First-principles data

crystal; space group; case; theory; remark; result
Al2LaGe2; #164; -; r2SCAN+rVV10; -; "shear modulus 39 GPa; Young's modulus 101 GPa"
ZrFeF6; #148; -; r2SCAN+rVV10; -; "shear modulus 19 GPa; Young's modulus 43 GPa"
Y7Sn3C2; I4/mmm; -; r2SCAN+rVV10; -; volume 24.7 Å³/atom
Sc3LiO4(001) surface; #139; -; r2SCAN+rVV10; -; surface energy 1.31 J/m2
Ti4GeN2(130) surface; #63; -; r²SCAN; -; work function 3.79 eV
Y16W7ReO48; P1; -; r²SCAN; the magnetic order is undecided; "largest atomic moment 0.40 μB; magnetisation 0.01 T; lead of parallel spins over the best other order 0.0 meV per magnetic atom"
CdPtMg(10-13) surface; #194; -; r²SCAN; -; work function 4.16 eV
Ca2NiC; P-6m2; -; r²SCAN; -; formation energy 0.06 eV/atom
CuBiP2Se6; #148; -; r2SCAN+rVV10; -; "density 5.33 g/cm³; energy above competing phases 5 meV/atom; cohesive energy 3.22 eV/atom"
HfTa5Nb6; Immm; -; r²SCAN; -; "density 12.38 g/cm³; energy above competing phases 35 meV/atom; cohesive energy 7.03 eV/atom; states at Fermi level 1.39 per eV per atom"
In3AuP2Te2; #115; -; HSE; -; "computed least direct gap 0.15 eV; computed band gap with spin-orbit coupling 0.00 eV"
CoFe6Si; #166; double counting: fixed, kelvin: 600; r2SCAN+DMFT at 600 K with a fixed double counting; -; magnetic ions' share of the states at the poorer edge of the gap by DMFT, taken as 0 if there is no gap or a wide band sets it 0.00 %